Computed values

When an oxygen adatom on silver (100) is calculated with r²SCAN+rVV10 (remark: not checked against measurements), the adsorption energy relative to the free atom (negative = bound) is -3.840 eV.

When isolated Mo_ad on Ru(0001) with a 1/4 ML I adlayer is calculated with r²SCAN+rVV10 (remark: this method missed its lab check on metal adatoms; the slab's magnetism may be an artefact; the added element's arrangement is assumed), the adsorption energy relative to the free atom (negative = bound) is -4.616 eV.

When Al/1T-SnS2 monolayer (single adatom) is calculated with r²SCAN+rVV10 (remark: this method missed its lab check on metal adatoms; may depend on the cell and k-mesh), the adsorption energy relative to the free atom (negative = bound) is -3.734 eV.

We ran r²SCAN+rVV10 on a single Si atom adsorbed on clean InAs(110) (remark: not checked against measurements; a lower site may have been missed; the adatom is metastable, as it's lower once it enters or rearranges the surface) and found that its adsorption energy relative to the free atom (negative = bound) is -2.814 eV.

When an individual Al ad-atom on Al(111) whose topmost layer has one in four atoms replaced by Cr is calculated with r²SCAN+rVV10 (remark: this method missed its lab check on metal adatoms; the added element's arrangement is assumed), the adsorption energy relative to the free atom (negative = bound) is -2.693 eV.

We ran RPBE on a niobium adatom on tungsten (100) (remark: the same calculation in r2SCAN+rVV10 missed its lab check on metal adatoms) and found that its adsorption energy relative to the free atom (negative = bound) is -6.769 eV.

When a single Co adatom on the Mo(110) surface whose outermost layer is one-quarter Pd is calculated with RPBE (remark: the same calculation in r2SCAN+rVV10 missed its lab check on metal adatoms; functionals disagree on its spin; the added element's arrangement is assumed), the adsorption energy relative to the free atom (negative = bound) is -3.856 eV.

When a single Cr atom adsorbed on clean GaN(10-10) is calculated with r²SCAN+rVV10 (remark: this method missed its lab check on metal adatoms; a lower site may have been missed; the adatom is metastable, as it's lower once it enters or rearranges the surface), the adsorption energy relative to the free atom (negative = bound) is -2.215 eV.